crystal & theory & remark & electronic energy of reaction [eV] & ΔG at 200 °C with each gas at 1 bar [eV] & ΔG at 300 °C with each gas at 1 bar [eV] & ΔG at 400 °C with each gas at 1 bar [eV] \\
\hline
reaction MoH2Cp2(g) + 5/6 (CH3)3CNH2(g) → Mo(s) + 7/3 cyclo[CH2CH2CH2CHCH](g) + 5/6 CH3CN(g) & r²SCAN+rVV10//rev-vdW-DF2 & this method missed its lab check, putting depositions too far uphill & 0.24 & -0.81 & -1.04 & -1.27 \\